Computed values

Crystal	Symmetry	System	Functional	Electron affinity [eV]
Fr2Se	Fm-3m, cubic	(110) slab, 6.0 Å film	r2SCAN	1.25
Hf2Zr3Se10	C2/m	sheet, 2 layers	LDA	5.42
CsI3Mg	P63/mmc, hexagonal	(10-10) slab, 21.1 Å film	HSE06	1.64
Ga2SSe2	Cm, monoclinic	(010) slab, 9.4 Å film	optPBE-vdW	4.10